Zn(NH$_3$)CO$_3$ (#33)
functional: DFT (r2SCAN)
remark: signs depend on the cell's orientation
second-harmonic coefficient (d32): 0.68 pm/V
second-harmonic coefficient (d31): -0.55 pm/V
second-harmonic coefficient (d33): 0.34 pm/V

HfSnSi2O7 (C2)
functional: DFT (r2SCAN)
remark: signs depend on the cell's orientation
second-harmonic coefficient (d22): 3.91 pm/V
second-harmonic coefficient (d14): -1.07 pm/V
second-harmonic coefficient (d23): 1.05 pm/V
second-harmonic coefficient (d16): -0.38 pm/V

Al$_2$GeSe (#122)
functional: DFT (r2SCAN)
remark: signs depend on the cell's orientation
second-harmonic coefficient (d14): -48.8 pm/V

Sn$_6$SiO$_8$ (#216)
functional: DFT (r2SCAN)
remark: signs depend on the cell's orientation
second-harmonic coefficient (d14): -9.57 pm/V

Sn3GeS4 (Pm)
functional: DFT (r2SCAN)
remark: signs depend on the cell's orientation
second-harmonic coefficient (d12): 63.3 pm/V
second-harmonic coefficient (d11): 25.6 pm/V
second-harmonic coefficient (d32): 15.3 pm/V
second-harmonic coefficient (d13): 9.17 pm/V
second-harmonic coefficient (d33): -6.19 pm/V
second-harmonic coefficient (d31): 5.28 pm/V

BiGa2OF7 (Imm2)
functional: DFT (r2SCAN)
remark: signs depend on the cell's orientation
second-harmonic coefficient (d31): -0.92 pm/V
second-harmonic coefficient (d32): -0.89 pm/V
second-harmonic coefficient (d33): 0.10 pm/V

3R-MoSe2 (R3m)
functional: DFT (r2SCAN)
remark: signs depend on the cell's orientation
second-harmonic coefficient (d33): -19.2 pm/V
second-harmonic coefficient (d31): -3.52 pm/V
second-harmonic coefficient (d22): 2.15 pm/V

K$_3$AsS$_3$ (#198)
functional: DFT (r2SCAN)
remark: signs depend on the cell's orientation
second-harmonic coefficient (d14): -0.50 pm/V

BaGa$_2$SiS$_6$ (#1)
functional: DFT (r2SCAN)
remark: signs depend on the cell's orientation
second-harmonic coefficient (d31): -3.56 pm/V
second-harmonic coefficient (d14): -2.58 pm/V
second-harmonic coefficient (d13): -2.52 pm/V
second-harmonic coefficient (d32): 1.10 pm/V

half-Heusler ScNiSb (F-43m)
functional: DFT (r2SCAN)
remark: signs depend on the cell's orientation
second-harmonic coefficient (d14): -144 pm/V

Zn$_4$B$_6$O$_{12}$Se (#217)
functional: DFT (r2SCAN)
remark: signs depend on the cell's orientation
second-harmonic coefficient (d14): 0.82 pm/V

ScInTe3 (Cmc21)
functional: DFT (r2SCAN)
remark: signs depend on the cell's orientation
second-harmonic coefficient (d33): -73.5 pm/V
second-harmonic coefficient (d31): 66.2 pm/V
second-harmonic coefficient (d32): 27.9 pm/V

CNAS (Ca$_3$Al$_3$NbSi$_2$O$_{14}$)
functional: DFT (r2SCAN)
remark: signs depend on the cell's orientation
second-harmonic coefficient (d11): -0.82 pm/V

BaCaZnP$_2$ (#36)
functional: DFT (r2SCAN)
remark: signs depend on the cell's orientation
second-harmonic coefficient (d33): -27.2 pm/V
second-harmonic coefficient (d32): -5.80 pm/V
second-harmonic coefficient (d31): 0.74 pm/V

Rb$_2$O$_2$H$_2$SeCl$_4$ (#36)
functional: DFT (r2SCAN)
remark: signs depend on the cell's orientation
second-harmonic coefficient (d32): -1.85 pm/V
second-harmonic coefficient (d31): -1.43 pm/V
second-harmonic coefficient (d33): 0.38 pm/V

In$_2$Te$_2$Se (#9)
functional: DFT (r2SCAN)
remark: signs depend on the cell's orientation
second-harmonic coefficient (d33): 145 pm/V
second-harmonic coefficient (d12): 68.2 pm/V
second-harmonic coefficient (d11): -46.0 pm/V
second-harmonic coefficient (d31): -36.9 pm/V
second-harmonic coefficient (d32): -35.8 pm/V
second-harmonic coefficient (d13): -8.70 pm/V